MACE-MPA-0 (machine-learned potential) gives Fe4ReV (F-43m, cubic) a volume per atom of 12 A^3/atom. HSE06+D3 predicts that AsCl3 (arsenic trichloride) (R-3, rhombohedral) has a volume per atom of 34 A^3/atom.